Computed values

Compound & Case & Theory & Remark & Relaxation volume (charge -1, Fermi level at the valence band top) [Å³] & Relaxation volume (charge -1, Fermi level at the conduction band bottom) [Å³] & Slope of the formation energy with tensile biaxial strain in the (001) plane (charge -1, Fermi level at the valence band top) [meV/%] & Slope of the formation energy with tensile strain under uniaxial stress along [100] (charge -1, Fermi level at the valence band top) [meV/%] \\
\hline
monoclinic HfO$_{2}$ & $\mathrm{N_{O}}$-$\mathrm{Sn_{Hf}}$ pair, charge-state-specific ground-state geometry & DFT (r2SCAN) & not checked against measurements & 4.8 & 3.9 & -32 & -68 \\